First-principles data

the RPA on parting layers (on PBEsol's orbitals, with r2SCAN+rVV10's spacing and relaxation) run on alpha-NaOH finished: E_exf (RPA) = 6.5 meV Å⁻²
the RPA on parting layers (on PBEsol's orbitals, with r2SCAN's spacing and relaxation) run on NaSnP [P63mc, no. 186] finished: E_exf (RPA) = 63.2 meV Å⁻²
the RPA on parting layers (on PBEsol's orbitals, with r2SCAN's spacing and relaxation) run on LiSbS2 [Pnma] finished: E_exf (RPA) = 45.8 meV Å⁻²
the RPA on parting layers (on PBEsol's orbitals, with r2SCAN+rVV10's spacing and relaxation) run on Li2Ge(OH)6 [P-3, no. 147] finished: E_exf (RPA) = 26.3 meV Å⁻²
the RPA on parting layers (on PBEsol's orbitals, with r2SCAN+rVV10's spacing and relaxation) run on Cd(SH)Br [P63mc, no. 186] finished: E_exf (RPA) = 21.2 meV Å⁻²
the RPA on parting layers (on PBEsol's orbitals, with r2SCAN+rVV10's spacing and relaxation) run on LiSn2O3(OH)3 [Cm, no. 8] finished: E_exf (RPA) = 60.3 meV Å⁻²
the RPA on parting layers (on PBEsol's orbitals, with r2SCAN+rVV10's spacing and relaxation) run on Mo2Re3O2N8H5 [Cm] finished: E_exf (RPA) = 58.7 meV Å⁻²
the RPA on parting layers (on PBEsol's orbitals, with r2SCAN+rVV10's spacing and relaxation) run on Li2VO3(OH) [P21, no. 4] finished: E_exf (RPA) = 25.8 meV Å⁻²
the RPA on parting layers (on PBEsol's orbitals, with r2SCAN+D4's spacing and relaxation) run on AlMo3Si2ON8H3 [Cm, no. 8] finished: E_exf (RPA) = 24.4 meV Å⁻²
the RPA on parting layers (on PBEsol's orbitals, with r2SCAN+rVV10's spacing and relaxation) run on Li2H4TeO6 [C2/c, no. 15] finished: E_exf (RPA) = 59.9 meV Å⁻²